Simulation summary

Task: estimate the DFT (r2SCAN) result for IrRhO4 (Cmmm) (remark: doubtful: it includes the strain energy of another functional's geometry).
Answer: formation energy -0.9 eV/atom

Q: What does DFT (r2SCAN) give for orthorhombic HfSnO4 (Pmma) (remark: doubtful: it includes the strain energy of another functional's geometry)?
A: The formation energy is -2.5 eV/atom.

Task: estimate the PBE+D3(BJ) result for a sheet of orthorhombic Ti2N2ClBr (Pmm2) (1 monolayer).
Answer: formation energy -1.5 eV/atom

Task: estimate the PET-MAD-S 1.6 (machine-learned potential) result for triclinic Hf2Sn2S5Se2Te (P1).
Answer: formation energy -1.0 eV/atom

In experiments on CdTe (sphalerite, F-43m), the formation enthalpy is -24.3 kcal/mol.
Q: What does MACE-MPA-0 (machine-learned potential) give for rock-salt cadmium telluride?
A: The formation energy is -0.3 eV/atom.

Task: estimate the DFT (PBE) result for Ge5STe4 (Cm).
Answer: formation energy -0.1 eV/atom

Q: What does MACE-MPA-0 (machine-learned potential) give for tetragonal SrPbHf2O6 (I-42m)?
A: The formation energy is -3.1 eV/atom.

Task: estimate the PBEsol+D3(BJ) result for GaAlAsSb (Pm) (remark: doubtful: it includes the strain energy of another functional's geometry).
Answer: formation energy -0.1 eV/atom